Q: What does PET-OMat-S (machine-learned potential) give for neutral V_Ti (site 3 of 3) in PdCo₄Ti₅ (P4/mmm) (40-atom supercell, elemental reference states)?
A: The formation energy is 1.81 eV.

Task: estimate the r²SCAN result for a (100)-oriented surface of CoCeGe (P4/nmm) (d_slab = 4.1 Å).
Answer: net spin moment 0.20 Bohr magnetons per atom

Task: estimate the HSE06 result for a slab cut parallel to the (001) plane of ZrMgN₂ (~11 Å thick ({11-20} of the parent hexagonal lattice), outermost Mg replaced by Ca).
Answer: CBM depth below vacuum 1.35 eV

Task: estimate the HSE06 result for a neutral Ga-on-As antisite (site 7 of 8) in GaAl3As4 (P3m1) (64-atom cell, from the pure elements) (remark: doubtful: it includes the strain energy of another functional's geometry).
Answer: formation energy 3.42 eV

Task: estimate the HSE06 result for a slab cut parallel to the (110) plane of InAgPtSc (~12 Å thick, outermost Ag replaced by Li).
Answer: N(E) within ~0.2 eV of EF 0.395 states/eV per atom

Task: estimate the r2SCAN+SOC result for neutral V_Si (site 3 of 4) in Ge₇Si₄C (Cm) (36-atom supercell, elemental reference states) (remark: doubtful: it includes the strain energy of another functional's geometry).
Answer: formation energy 2.16 eV

Q: What does r2SCAN+D3(BJ) give for Bi_Se (site 5 of 8) in AlGa₃Se₄ (P3m1) (substitution level 1/24)?
A: The substitutional energy is 2.55 eV.

Task: estimate the HSE06 result for Sb substituting for Zn in Ag2ZnGeS4 (Pmn21) (1 in 4).
Answer: calculated largest energy gap near the Fermi level 1.253 eV and calculated energy gap between occupied and unoccupied states 0.000 eV
In the lab, undoped Ag2ZnGeS4 (tetragonal, I-42m) shows a band gap of 2.5 eV.